Calculated properties

Antisite N on the Ga sublattice (N_Ga) in GaN (charge -1, spin 1/2, about Cs symmetry, nucleus: Ga with 4 N at 1.86 to 1.97 Å, 3.45 Å from the atom with the most spin) was studied in r2SCAN on HSE06 geometries (remark: the isotropic part lacks core polarization; in a test radical the isotropic part was over 25% off the all-electron value), where its isotropic hf interaction constant a of ⁶⁹Ga equals -11.7 MHz and its ⁶⁹Ga anisotropic hyperfine parameter b (A∥ = a + 2b) equals 0.62 MHz.